First-principles data

DFT (PBEsol) gives Ir2PdSi2 (P4/mbm) a formation energy per atom of -0.60 eV/atom.
DFT (r2SCAN) predicts that RuRh4Al5 (P4/mmm) (on the lattice of RuCo4Al5) has an average DOS within approximately ±0.2 eV of the Fermi level of 0.194 states/eV per atom.